Calculated properties

Task: estimate the r2SCAN result for Ge on Ga's site next to interstitial N in wurtzite GaN (P63mc) (charge 0, Cs symmetry, local vibrational mode: the 4th highest of 5, in a phonon gap).
Answer: angle between the c axis and the displacement of the defect N atom 65 deg